First-principles data

r2SCAN+rVV10 with HSE06 band edges run on C11H16Cl3N5Pd (space group #2), V(C), 2i site at (0.05, 0.22, 0.07), in equilibrium with the host's decomposition products (remark: further charges may be stable) finished: E_form at the VBM (q = -1) = 3.62 eV, E_form at the VBM (q = -2) = 7.15 eV